First-principles data

crystal & symmetry & case & method & result & measured \\
\hline
tetragonal Rh$_{4}$Ir & I4/m & - & PBEsol+SOC & computed energy gap 0.00 eV & - \\
PbMoF6 & I4/m & - & r²SCAN & volume 20.5 Å³/atom & - \\
Ca4SbAsBr2 & I-4m2 & - & GGA-PBEsol & ΔH$_{f}$ -1.54 eV per atom & - \\
hexagonal copper(I) cyanide & P6mm & +2.4% biaxial strain parallel to (11$\bar{2}$0) & r²SCAN & a 3.432 Å; c 4.898 Å; ρ 3.029 g/cm³; mean nearest-neighbour (NN) spacing 1.400 Å; shortest N nearest-neighbour distance 1.169 Å; distance from N to its farthest first-shell neighbor 1.169 Å & unstrained CuCN (monoclinic): density 2.92 g/cm³ \\